At the r2SCAN+rVV10 level, the W/o-ZrO2/W stack in short circuit ((001)-oriented Pca2_1 film, (110)-oriented metal) (8 cation planes thick, bcc W strained to fit the film, abrupt single-domain model, polarization counted from cubic fluorite, with 1/2 O added for each outermost cation at its top interface, polarized toward the top interface, planes counted from the interface that the polarization points away from) (remark: not checked against measurements) shows a cation–anion polar displacement along the film normal in cation plane 8 of 0.25 Å.